Simulation summary

## ordered Cd₀.₂Hg₀.₄Zn₀.₄Se in R3m
PBEsol results
min. optical phonon freq. at Γ (imag. as negative): 18.85 cm⁻¹

## C₁₀H₆Tl₂F₄N₄ in C2/m, under an applied pressure of 1 GPa
HSE06+D3(BJ) results
min. optical phonon freq. at Γ (imag. as negative): 17.42 cm⁻¹

## Ba2CoAgN in P4/mmm
MACE-MPA-0 (machine-learned potential) results
min. optical phonon freq. at Γ (imag. as negative): 40.98 cm⁻¹

## ZrRuFeGe in F4̄3m
MACE-MPA-0 (machine-learned potential) results
min. optical phonon freq. at Γ (imag. as negative): 185.5 cm⁻¹

## ordered In₀.₆Ga₀.₄N in C2/m
PET-OMAD-S (machine-learned potential) results
min. optical phonon freq. at Γ (imag. as negative): -139.8 cm⁻¹

## bromoform (CHBr₃) in P6₃
MACE-MPA-0+D3(BJ) (machine-learned potential) results
min. optical phonon freq. at Γ (imag. as negative): 15.67 cm⁻¹

## As₅P, nanosheet
r2SCAN results
remark: doubtful: it relaxed to a cell whose proportions differ from the given one's by over 8%
min. optical phonon freq. at Γ (imag. as negative): 26.64 cm⁻¹

## Hf₅FeZn₄ in P4/mmm
LDA results
min. optical phonon freq. at Γ (imag. as negative): 37.42 cm⁻¹

## ordered ZnS₀.₇₅Te₀.₂₅ in Pm
r2SCAN results
min. optical phonon freq. at Γ (imag. as negative): 51.04 cm⁻¹
direction-averaged optical dielectric constant: 6.044
isotropically averaged refractive index n(λ → ∞): 2.458

## PbSi₈C in R3m
PET-OMat-S (machine-learned potential) results
min. optical phonon freq. at Γ (imag. as negative): 24.51 cm⁻¹

## Sc₂Pd₃ZnSi₄ in P4̄m2
PBEsol results
min. optical phonon freq. at Γ (imag. as negative): 79.85 cm⁻¹

## WRu2Zn in P4/mmm
WC results
min. optical phonon freq. at Γ (imag. as negative): 111.7 cm⁻¹

## PtPd₂Ni₆ in C2/m
EAM (force field) results
min. optical phonon freq. at Γ (imag. as negative): 101.3 cm⁻¹

## KNi₂IO₆ in R3
PET-OMat-S (machine-learned potential) results
remark: not the ground state
min. optical phonon freq. at Γ (imag. as negative): 123.2 cm⁻¹

## FePd₃ in I4/mmm
LDA results
min. optical phonon freq. at Γ (imag. as negative): 151.1 cm⁻¹

## Ni₃Cu₄ in R3m
EAM (force field) results
min. optical phonon freq. at Γ (imag. as negative): 54.75 cm⁻¹

## Zn₂CdSe₃ in Cmc2₁
HSE06 results
min. optical phonon freq. at Γ (imag. as negative): 46.50 cm⁻¹

## PdS in P63/mmc, -2% biaxial strain in the (0001) plane
LDA results
min. optical phonon freq. at Γ (imag. as negative): 108.6 cm⁻¹

## Sc₂Ag in I4/mmm
MACE-MPA-0 (machine-learned potential) results
min. optical phonon freq. at Γ (imag. as negative): 114.8 cm⁻¹

## AgAl₂AsSe₂ in I4̄m2
PET-OMat-S (machine-learned potential) results
min. optical phonon freq. at Γ (imag. as negative): 44.88 cm⁻¹

## Ti₃Ir in P4/mmm
PBEsol results
min. optical phonon freq. at Γ (imag. as negative): 152.3 cm⁻¹

## CuCNTe in P6₃mc
LDA results
min. optical phonon freq. at Γ (imag. as negative): 15.25 cm⁻¹

## C₁₂H₁₀N₂Te₂ in P1
rVV10 results
remark: doubtful: the cell isn't fully relaxed
min. optical phonon freq. at Γ (imag. as negative): 35.52 cm⁻¹

## BaBiSbO₆ in P312
PBEsol results
min. optical phonon freq. at Γ (imag. as negative): 88.45 cm⁻¹
direction-averaged optical dielectric constant: 3.981
isotropically averaged refractive index n(λ → ∞): 1.995